clean Cu(111) surface, reaction tBuCOOH → O2CtBu* + H* (by O-H scission; tBuCOOH = pivalic acid), 0.88 nm² supercell
functional: optB88-vdW//r2SCAN+rVV10
remark: not checked against measurements
adsorbed-product state energy with respect to the isolated reactants: -0.96 eV

clean Ru(0001) surface, reaction [C3H8N]* + Hf(NMe2)4 → NMe2* + [C3H8N]Hf(NMe2)3* (Hf(NMe2)4 = tetrakis(dimethylamido)hafnium) at a full inhibitor layer of trimethylamine (bound by NMe3 → C3H8N* + ½ H2; 3.2 per nm²), less one molecule per cell,, 1.57 nm² supercell
functional: r2SCAN+rVV10
remark: not checked against measurements
adsorbed-product state energy with respect to the isolated reactants: -0.39 eV

the reaction Ta(N(CH3)2)* + H* → Ta* + HN(CH3)2* on Al-terminated Al3Ta(110)
functional: r2SCAN+rVV10//rev-vdW-DF2
remark: this method puts whole depositions too far uphill
reaction energy relative to isolated adsorbed species, without coadsorbate interactions: 0.54 eV

bare TiN(100), reaction [C4H9S]* + Zr(NMe2)4 → NMe2* + [C4H9S]Zr(NMe2)3 (Zr(NMe2)4 = tetrakis(dimethylamido)zirconium) at a full inhibitor layer of butanethiol (bound by BuSH → C4H9S* + ½ H2; 5.6 per nm²), less one molecule per cell,, 1.78 nm² cell
functional: r2SCAN+rVV10
remark: not checked against measurements; other bonds change too; the reference layer relaxed to a lower form
adsorbed-product state energy with respect to the isolated reactants: 1.18 eV
reaction energy including product desorption, relative to the separated reactants: 1.29 eV